Within DD-PBE0 on HSE06 geometries, a vacancy–O defect pair (VSi–OC) in beta-SiC (3C polytype, charge +1, spin 3/2, about C3v symmetry, nucleus: C with 4 Si at 1.88 to 1.89 Å, 2.91 Å from the atom with the most spin, mean of 3 alike) (remark: a state with opposed spins is lower; not HSE06's ground state) is found to have a ¹³C isotropic hyperfine parameter a_iso of 5.70 MHz, a dipolar ¹³C hyperfine coupling constant T (A∥ = a_iso + 2T) of 1.72 MHz and a ∫(ρ↑ − ρ↓) dV over the atom's Voronoi cell of 0.046 electrons.

A H–vacancy defect pair (H_{i}–V_{C}) in diamond (C) (charge 0, spin 3/2, about C3v symmetry, nucleus: C with 1 H at 1.12 Å and 3 C at 1.52 Å, 2.73 Å from the atom with the most spin) was studied in HSE06 (remark: a state with opposed spins is lower; not HSE06's ground state), where its ¹³C isotropic hyperfine parameter a_iso equals 30.5 MHz, its dipolar ¹³C hyperfine coupling constant T (A∥ = a_iso + 2T) equals 6.54 MHz, its ∫(ρ↑ − ρ↓) dV over the atom's Voronoi cell equals 0.113 electrons, its PAW-sphere s spin population of the atom equals 0.015 electrons and its integrated p spin density inside the atomic PAW sphere equals 0.099 electrons.

Within DD-PBE0 on HSE06 geometries, interstitial C (C_{i}) in cubic GaAs (charge 0, spin 1, about Cs symmetry, nucleus: C with 1 As at 1.84 Å and 2 Ga at 1.97 Å, part of the defect and with the most spin) is found to have a ¹³C isotropic hyperfine parameter a_iso of 34.4 MHz, a dipolar ¹³C hyperfine coupling constant T (A∥ = a_iso + 2T) of 27.3 MHz and a ∫(ρ↑ − ρ↓) dV over the atom's Voronoi cell of 0.743 electrons.

A C-for-O substitution (CO) in baddeleyite (ZrO2) (charge +1, spin 1/2, on the O site with 3 Zr at a mean 2.09 Å, about C1 symmetry, nucleus: C with 1 O at 1.38 Å and 3 Zr at 2.28 to 2.50 Å, part of the defect and with the most spin) was studied in HSE06 (remark: this charge is never the stable one), where its ¹³C isotropic hyperfine parameter a_iso equals 57.3 MHz, its dipolar ¹³C hyperfine coupling constant T (A∥ = a_iso + 2T) equals 57.9 MHz, its ∫(ρ↑ − ρ↓) dV over the atom's Voronoi cell equals 0.624 electrons, its PAW-sphere s spin population of the atom equals 0.019 electrons and its integrated p spin density inside the atomic PAW sphere equals 0.316 electrons.

Interstitial C (C_{i}) in diamond cubic Si (charge -1, spin 1/2, about Cs symmetry, nucleus: C with 3 Si at 1.76 to 1.81 Å, part of the defect, 1.76 Å from the atom with the most spin) was studied in DD-PBE0 on HSE06 geometries (remark: rough, as it's sensitive to the k-mesh), where its ¹³C isotropic hyperfine parameter a_iso equals 4.35 MHz and its dipolar ¹³C hyperfine coupling constant T (A∥ = a_iso + 2T) equals 1.69 MHz.

A C-for-N substitution (CN) in sinoite (Si2N2O) (charge 0, spin 1/2, about C1 symmetry, nucleus: C with 3 Si at 1.80 to 1.81 Å, part of the defect and with the most spin) was studied in PBEsol on HSE06 geometries, where its ¹³C isotropic hyperfine parameter a_iso equals 46.6 MHz, its dipolar ¹³C hyperfine coupling constant T (A∥ = a_iso + 2T) equals 61.7 MHz and its ∫(ρ↑ − ρ↓) dV over the atom's Voronoi cell equals 0.734 electrons.

An O–C defect pair (O_{i}–C_{Al}) in α-Al2O3 (space group R-3c) (charge 0, spin 1/2, about C1 symmetry, nucleus: C with 3 O at 1.20 to 1.35 Å, part of the defect, 2.43 Å from the atom with the most spin) was studied in DD-PBE0 on HSE06 geometries (remark: this charge is never the stable one), where its ¹³C isotropic hyperfine parameter a_iso equals -4.46 MHz, its dipolar ¹³C hyperfine coupling constant T (A∥ = a_iso + 2T) equals 6.23 MHz and its ∫(ρ↑ − ρ↓) dV over the atom's Voronoi cell equals 0.049 electrons.

A F–C defect pair (FO–CSi) in alpha-quartz SiO2 (charge 0, spin 1/2, about C1 symmetry, nucleus: C with 3 O at 1.34 to 1.37 Å, part of the defect and with the most spin) was studied in DD-PBE0 on HSE06 geometries, where its ¹³C isotropic hyperfine parameter a_iso equals 485 MHz, its dipolar ¹³C hyperfine coupling constant T (A∥ = a_iso + 2T) equals 72.9 MHz and its ∫(ρ↑ − ρ↓) dV over the atom's Voronoi cell equals 0.688 electrons.